First-principles data

- Si(111), with one F on each top Si atom, etch step (*Si)3Si• + PF5(g) → (*Si)3SiF + PF4(g) (the dangling bond taking F from PF5), 1.15 nm² cell: HSE06-D3(BJ)//r2SCAN+rVV10 (remark: this method missed its lab check on barriers; semilocal DFT tends to lower or remove radicals' barriers) intrinsic activation energy (relative to the adsorbed reactant) 1.06 eV, reverse activation energy from the adsorbed products 1.05 eV, overall activation energy with desorption included, taken as the largest climb from any state to a later one 1.06 eV
- amorphous In-Ga-O with In:Ga = 1:5, O atom (neighbours Ga at 1.84 Å (which has 4 O), Ga at 1.89 Å (4 O), Ga at 2.24 Å (5 O); 3.41 Å from the defect) at an O vacancy holding one H (charge +1; as H on metal; the missing O was bonded to 3 Ga; nearest metals Ga at 1.8 Å, Ga at 2.0 Å, Ga at 2.1 Å, Ga at 3.1 Å and Ga at 3.6 Å): HSE06 on r2SCAN geometries (remark: such values missed their lab check; a learned potential made the glass) oxygen-17 quadrupolar coupling C_Q 5.67 MHz, EFG asymmetry parameter η 0.85
- H-covered AlN(0001) surface, reaction InCH3(g) + H* → InH(CH3)* (insertion in a surface bond) at a surface Al atom, θ_H = 0.75 ML, cell area 1.00 nm²: transition-state theory on HSE06-D3(BJ)//r2SCAN+rVV10 (remark: not checked against measurements; a lower path may exist) log10 k_ads→TS (k in s⁻¹) at 1100 °C 6.5, log10 k_ads→TS (k in s⁻¹) at 1350 °C 7.5, log10 k_ads→TS (k in s⁻¹) at 1600 °C 8.3
- amorphous Ga-Zn-O with Ga:Zn = 2:1, O atom (bonded to 3 Ga; 2.76 Å from the defect) at an O vacancy (charge +2; the missing O was bonded to 3 Ga and 1 Zn; nearest metals Ga at 2.4 Å, Ga at 2.4 Å, Ga at 2.5 Å, Zn at 2.7 Å and Zn at 3.0 Å): HSE06 on r2SCAN geometries (remark: such values missed their lab check; a learned potential made the glass; includes a lasting rearrangement of the glass) oxygen-17 quadrupolar coupling C_Q 5.23 MHz
- non-polar orthorhombic (Pbcn) ZrO2 with Se on 6.25% of the anion sites, Zr32O60Se4 supercell, cell shape and volume relaxed to zero stress: r2SCAN+rVV10 (remark: not checked against measurements) energy above the polar orthorhombic phase (Pca2_1) 44.5 meV per formula unit
- bare Si0.5Ge0.5(100), with buckled dimers (p(2×2)), etch step CH2F2(g) → CH2F (on 1 Ge) + F (on 1 Si) (CH2F2 breaking its C-F bond), 1.22 nm² cell: rev-vdW-DF2//r2SCAN+rVV10 (remark: not checked against measurements; one random arrangement of the alloy) binding energy of the reactant to the surface (negative if bound) -0.23 eV, product energy relative to the separated reactants -2.18 eV
- Ti(CH3)Cl2(ads) → TiCl2(ads) + CH3(ads) on mixed-terminated (N/Ti) TiN(100): optB88-vdW//rev-vdW-DF2 (remark: the same calculation in rev-vdW-DF2 missed its lab check) barrier height from the adsorbed reactant to the transition state 1.18 eV
- amorphous Ga-Zn oxide (Ga:Zn = 1:2), Ga atom (bonded to 4 O and 1 H; to 4 O without the defect; 1.92 Å from the defect) at an O vacancy holding two H (charge +2; as one H on metal and a hydroxyl; the missing O was bonded to 2 Ga and 1 Zn; nearest metals Ga at 1.9 Å, Ga at 1.9 Å, Ga at 2.9 Å, Zn at 3.0 Å and Zn at 3.3 Å): LAK on r2SCAN geometries (remark: such values missed their lab check; a learned potential made the glass) ⁷¹Ga quadrupolar coupling constant C_Q -8.2 MHz